Simulation summary

Q: What does rev-vdW-DF2 give for a lone Bi adatom on the bare (010) face of NiSi (space group No. 62 in the Pnma setting, b shortest) (remark: the same calculation in r2SCAN+rVV10 missed its lab check on barriers; the thin slab distorts; the surface is metastable, as it has a lower form)?
A: The ΔE_hop, second easiest direction is 0.601 eV.